Computed values

When Pb3CdSSe3 (Imm2, no. 44) (uniaxially strained by +1% along [100]) is calculated with HSE06 hybrid DFT, the calculated energy band gap is 1.39 eV.